crystal & symmetry & system & theory & remark & result \\
\hline
elementary step SiHF₃* + * → SiF₃* + H* on Rh(100) & - & - & optB88-vdW//rev-vdW-DF2 & not checked against measurements & ΔE_rxn (species adsorbed separately) -1.30 eV \\
quartz (silica) & #154 & Tc at the Si position (TcSi), charge -1, spin 2, about C2 symmetry, nucleus: Tc with 4 O at 1.93 to 1.97 Å, part of the defect and with the most spin & HSE06 hybrid DFT & not checked against measurements & eQV_zz/h for the technetium-99 nucleus -57.7 MHz; EFG asymmetry parameter η 0.40 \\
gas-phase reaction [Ga(SiH3)3]2 → 2 Ga(SiH3)3 & - & - & a collision-limit estimate on ωB97M(2)//PBE0-D3(BJ) & not checked against measurements & maximum possible log10 k∞ at 200 °C, k∞ in s⁻¹ 9.5; maximum possible log10 k∞ at 300 °C, k∞ in s⁻¹ 11.2; maximum possible log10 k∞ at 400 °C, k∞ in s⁻¹ 12.4 \\
hexagonal La2O3 & P-3m1 & Cr on La's site, net spin 5 μB at charge -2 and 4 μB at charge -3 & r2SCAN meta-GGA & one charge is never the lowest (negative U); the spin is unsure; it has rearranged away from the named sites; this method missed its lab check & (−3/−2) level relative to the valence band maximum 4.02 eV; (−3/−2) level's depth below the conduction band minimum 0.20 eV \\
amorphous In-Ga mixed oxide with a molar In-to-Ga ratio of 2:1 & - & Ga atom (bonded to 6 O; to 5 O without the defect; 2.41 Å from the defect) at interstitial H (charge +1; as a hydroxyl; nearest metals Ga at 2.4 Å, In at 2.6 Å, Ga at 2.9 Å, In at 2.9 Å and In at 3.1 Å) & LAK on r2SCAN geometries & such values missed their lab check; a learned potential made the glass & ⁷¹Ga quadrupolar coupling constant C_Q 17.4 MHz \\
interstitial O near the interface of amorphous SiO2 on amorphous InGaZnO4 (model 2) & - & 1.1 Å into the amorphous SiO2 from interface 2, bonded to 1 In + 1 O at charge +1, bonded to 3 In at charge -2 & HSE06 hybrid DFT & one site in one model; its depth differs with its charge; this method missed its lab check & Fermi contact coupling of 17O at the atom carrying the most spin, charge state +1 -45.2 MHz \\
P vacancy with added H near the interface of Al₂O₃ on In-terminated InP(001) & - & 2.0 Å into the InP from interface 1, the upper cation-terminated (001) face of InP against Al2O3 & TASK & one site in one model; one charge is only metastable; includes a wider rearrangement of the stack; the same calculation in HSE06 missed its lab check & +1/0 CTL relative to the InP VBM -0.04 eV \\
Ti(CH₃)Cl₃ on the Al-terminated (110) surface of Al₃Ti precovered with 10.0 Cl/nm² & - & 1.4 nm² cell & rev-vdW-DF2 & this method missed its lab check on clean surfaces; the surface itself rearranges; an adsorbed state may be short-lived; the layer has a lower arrangement that the search missed; may include a further rebuilding of the surface; the clean surface was searched harder than the layer; it binds differently on the clean surface & weakening of adsorption relative to the clean surface (positive if weaker) 1.83 eV \\
bulk FeCl₂ crystal & C2/m & etch reaction FeCl2(s) + CH3CN(g) → FeCl2(CH3CN)(g) & rev-vdW-DF2//r2SCAN+rVV10 & only r2SCAN+rVV10 has a lab check's verdict & overall reaction energy, normalized per atom removed 0.89 eV \\
F-terminated m-HfO₂(1̄11) (18.3 F nm⁻²) & - & N atom (bonded to 2 C and Sn, and to Hf of the surface; one of 2 alike) of intact adsorbed Sn(NMe2)4, coverage 0.76 per nm² & PBEsol ΔSCF on r2SCAN+rVV10 geometries & its lab check passed, but had no case like this; the surface is metastable, as it has a lower form; a bond of the surface opens & N 1s BE (vs. E_vac of the adsorbate-free surface, one-point calibration to experiment) 406.10 eV \\
the gas-phase ligand exchange InH2F + SiH4 → InH3 + SiH3F & - & - & transition-state theory with Eckart tunneling on ωB97M-V//ωB97X-D3(BJ) & not checked against measurements; overstated, as the saddle lies below the reactants & log10 P_rxn (per collision, T = 100 °C, high-pressure limit) -4.4; log10 P_rxn (per collision, T = 200 °C, high-pressure limit) -4.2; log10 P_rxn (per collision, T = 300 °C, high-pressure limit) -4.0; log10 P_rxn (per collision, T = 400 °C, high-pressure limit) -3.9 \\
bilayer of GaSe-type In2SeTe (Se-In-In-Te from the bottom) midway between AbbA BaaB and AbbA CbbC stacking & - & sites lettered from the bottom, anions in capitals & HSE06-D3(BJ) on r2SCAN+rVV10 geometries & not checked against measurements; sensitive to the layer spacing, which this method didn't relax & energy vs. the AbbA BaaB stacking 25.57 meV per unit cell \\
otherwise clean GaAs(001) with the c(4×4)α reconstruction & - & reaction AsH3(g) + Cl* → AsH2* + HCl(g) (exchange with a surface group; the molecule's H atom bonds to the surface group's Cl atom, and the rest of the molecule stays on the surface) at a surface Ga atom, a neighbouring As bears H, the dimer is the middle one of its block, 1.28 nm² cell & rev-vdW-DF2//r2SCAN+rVV10 & not checked against measurements; a lower path may exist; the barrier may be largely the molecule's release from another site & activation barrier relative to the adsorbed state 1.38 eV; apparent barrier referenced to separated reactants 0.84 eV; Eb,rev referenced to the adsorbed products 0.26 eV \\
palladium monosilicide & #62 & freestanding 0.61 nm thick membrane with (001) surface orientation, made, 8 atomic layers, both faces Si-terminated and cut 0.73 Å above the next Pd layer, 300 K, current along [010], by projection on atomic spheres & r2SCAN meta-GGA & - & G_layer/G_total (ballistic, layer 1 from the top, Si) 12.4 %; G_layer/G_total (ballistic, layer 2 from the top, Pd) 17.2 %; G_layer/G_total (ballistic, layer 3 from the top, Pd) 15.5 %; G_layer/G_total (ballistic, layer 4 from the top, Si) 4.8 % \\
bulk GaF₃ crystal & R-3c & etch reaction GaF3(s) + Htfac(g) → GaF2(tfac)(g) + HF(g) (tfac = trifluoroacetylacetonate) & ωB97M-V//r2SCAN+rVV10 & only r2SCAN+rVV10 has a lab check's verdict & overall reaction energy, normalized per atom removed 1.80 eV \\
amorphous InGaZnO_x (In/Ga/Zn molar ratio 1/2/1) & - & O atom (bonded to 1 In, 1 Ga and 1 Zn; 3.28 Å from the defect) at interstitial H (charge -1; as H on metal; nearest metals Ga at 1.6 Å, Zn at 2.1 Å, In at 2.8 Å, Zn at 3.0 Å and Zn at 3.2 Å) & r2SCAN meta-GGA & not checked against measurements; a learned potential made the glass; usually not the lowest form at this charge; without the cell's charged background, about 0.2 eV higher per unit of positive charge; with the core hole its sign may differ & initial-state ΔBE(O 1s) vs. the O mean in the defect-free film -0.41 eV; initial-state O 1s core-level shift (CLS) from the same atom's binding energy in the pristine structure -0.07 eV \\
Al- and Ta-codoped o-ZrO₂ (Pca2₁), Al at 6.25% and Ta at 6.25% of the cation sublattice & - & (001) film at -2% biaxial strain, one quasi-random Zr28Al2Ta2O64 cell, uniform polarization reversal with the polar and spacer layers swapping roles & DFT-LDA & not checked against measurements & polarisation switching barrier 38.4 meV per formula unit; end-point energy difference of the switching path (final minus initial) at fixed dopant arrangement 9.0 meV per formula unit; half the switched polarization along c 57.7 μC cm⁻² \\
Al₃Hf & #139 & freestanding 0.47 nm thick membrane with (112) surface orientation, made, D022 structure, 2 atomic layers, 300 K, current along [11-1] & RPBE on rescaled r2SCAN geometries & not checked against measurements & ballistic conductance per unit width 2.13 G₀/nm; ballistic conductance per unit area 0.347 ×10¹⁵ S/m²; bulk-normalized ballistic conductance per area 0.732; conductivity ratio σ/σ_bulk assuming equal, constant relaxation times 0.655 \\
Pt(CH₃)₂(CO)₂ adsorbed on silicon-terminated PtSi(011) (lattice axes b < a < c) with a precoverage of 5.7 I per nm² & - & 1.58 nm² cell & r2SCAN+rVV10//rev-vdW-DF2 & a rough estimate, and no saddle & E_barrier for adlayer penetration, from the gas phase 0.99 eV \\
clean MgO(100) & - & surface O atom (bonded to 5 Mg, and to Si of the adsorbate; 0.1 Å above the adsorbate-free surface's top heavy atom) beside intact adsorbed SiH2(NEt2)2, coverage 0.57 per nm² & r2SCAN ΔSCF on r2SCAN+rVV10 geometries & its lab check passed, but had no case like this & O 1s BE (vs. E_vac of the adsorbate-free surface, one-point calibration to experiment) 535.18 eV; binding energy offset of the oxygen 1s photoemission peak from the substrate's own peak 1.31 eV; initial-state contribution to the substrate-referenced oxygen 1s binding-energy shift 1.38 eV; screening component of the substrate-referenced oxygen 1s binding-energy shift -0.07 eV \\
single Sb adatom on Ru(0001), with a quarter layer of O in hcp hollows (2×2) & - & unreacted with the surface & DFT (PBEsol) & the same calculation in r2SCAN+rVV10 missed its lab check & adatom binding energy Eb, free-atom reference (positive = bound) 4.39 eV \\
HfO₂ + 3.12 at.% Sr (cation basis), orthorhombic Pbca, antipolar, with 1.56% of O sites empty to balance the dopant charge & - & clamped to the polar phase's (001) plane at +2% biaxial strain, in its own lowest orientation, one quasi-random Hf31SrO63 cell & HSE06 on r2SCAN+rVV10 geometries & not checked against measurements & calculated E_gap (counting any defect levels) 5.83 eV \\
purple plague & #225 & Mg diffusion by exchange with a vacancy, on Al's site, paired with a vacancy of Al & optB86b-vdW on r2SCAN geometries & not checked against measurements & solute–vacancy binding energy (positive = attractive) 0.08 eV \\
amorphous InGaZnO_x (In/Ga/Zn molar ratio 2/3/1) & - & O atom (bonded to 1 In, 2 Ga and 1 Zn; 3.27 Å from the defect) at interstitial H (charge -1; as a hydroxyl; nearest metals Zn at 2.2 Å, In at 2.4 Å, In at 2.6 Å, In at 2.8 Å and Ga at 3.3 Å) & HSE06 on r2SCAN geometries & such values missed their lab check; a learned potential made the glass; metals trap two of the electrons, and in HSE06 such forms are almost never as stable as charge +1 & ¹⁷O quadrupole coupling C_Q (eQV_zz/h) 4.37 MHz \\
interstitial O at the metastable form of the coincidence interface of NiAl(110) with N-terminated wurtzite AlN(000-1) & - & one solute atom per 0.93 nm², matched at 8:11 surface cells, rotated by 12.4°, AlN strained by 3.7% and -2.7% & r2SCAN meta-GGA & not checked against measurements; an idealized interface, with no sites tried inside the AlN; the clean interface may be only metastable; it's nearly two separate defects in one place & minimum segregation energy over all sites, referenced to an interstitial site in bulk NiAl (negative = attractive) -3.07 eV \\
reaction (Cp)* → cyclo[CCHCHCHCH]* + H* on Mo/Si-terminated tetragonal MoSi2(110) & - & - & rev-vdW-DF2 & not checked against measurements & ΔE_rxn (species adsorbed separately) -0.03 eV \\
amorphous In-Zn mixed oxide with a molar In-to-Zn ratio of 2:1 & - & Zn atom (bonded to 4 O at 1.97 to 2.04 Å), defect-free, quenched sample 7 & LAK on r2SCAN geometries & such values missed their lab check; a learned potential made the glass & ⁶⁷Zn quadrupolar coupling constant C_Q 14.3 MHz \\
first transition state for breaking the Si-N bond between Si(CH₃)(NH₂)₂ and NHSiH₃ (SiCN cluster model) by HF₂⁻ in the presence of NH₄⁺ in water & - & 3 further explicit waters, etchant at 1 mol/L, its parts already together, associative path; at this point: Si-F forms & ωB97M-V/SMD//B3LYP-D4 & - & Si-N Wiberg bond order (bond to the leaving group) 0.82; IAO charge on the central Si atom 1.67 e; IAO charge on the leaving N -1.17 e; Wiberg bond order of the Si–F bond being formed 0.17 \\
gas-phase reaction Al(CH3CH(CH3)O)(CH3)2 + Si(NH2)(OSiH3)3 → Al(NHSi(OSiH3)3)(CH3)2 + CH3CH(CH3)OH & - & second reactant: a molecular model of an amino group on oxide; surface modeled: silicon oxynitride & PW6B95-D3(BJ)//ωB97X-D3(BJ) & not checked against measurements; the pair has a much lower bound form, so the molecule may stay on the site instead; the new group bends back onto the metal, which a surface may not allow & enthalpy of reaction at 298 K 8.9 kJ/mol \\
hafnium silicate & #141 & As in an interstitial position (Asᵢ) & G₀W₀@r2SCAN + r2SCAN relaxation energies & a lower state may be missing; the host's gap may be too narrow; not converged with the cell's size; not checked against measurements & (−1/+1) level relative to the valence band maximum 4.56 eV; (−3/−1) level relative to the valence band maximum 5.60 eV \\
ionization of [Pd(C₂H₇NO)(H₂O)₂]²⁺ in water to H⁺ and the conjugate base [Pd(C₂H₆NO)(H₂O)₂]⁺ & - & ligand, in any protonation state: ethanolamine & ωB97M-V/C-PCM//B3LYP-D4 with no outer waters and a literature proton hydration energy & the same calculation in ωB97M-V/SMD missed its lab check & pK_a at 25 °C -4.4 \\
clean β-Si₃N₄(0001) surface & - & F atom (bonded to C; one of 3 alike) of intact adsorbed CF4, coverage 0.67 per nm² & r2SCAN ΔSCF on r2SCAN+rVV10 geometries & not checked against measurements; the surface is metastable, as it has a lower form; at best metastable, as a reacted form is lower; less sure, as electrons probably drifted into a level that the hole pulls down & F 1s core-electron binding energy shift (ΔCEBE) relative to F bound to C in an isolated CF₄ molecule 0.41 eV; core-hole screening part of the F 1s CLS relative to F bonded to C in an isolated CF₄ molecule -1.18 eV \\